{"compound": "Ag2CdGeTe3Se", "space_group": "#1", "method": "HSE06 hybrid DFT", "computed direct gap Eg^dir [eV]": 0.87, "computed energy gap including spin-orbit interaction [eV]": 0.68}
{"compound": "Mn6FeCo5", "space_group": "#71", "method": "r2SCAN meta-GGA", "shear modulus [GPa]": 105, "E-modulus [GPa]": 261}
{"compound": "Zr32C31", "space_group": "#221", "system": "spin-paired calculation", "method": "r2SCAN meta-GGA", "ΔHf [eV/atom]": -1.00}
{"compound": "CsSbO2", "space_group": "#15", "method": "r2SCAN meta-GGA", "volumetric mass density [g cm⁻³]": 4.94, "E_compound − E_competing phases [meV per atom]": -37, "cohesive energy [eV/atom]": 3.84}